{"formula": "VNb₂CN₂", "sg": "#38", "xc": "HSE12s+SOC", "density of states N(E) averaged over approximately E_F ± 0.2 eV [states/eV per atom]": 0.349}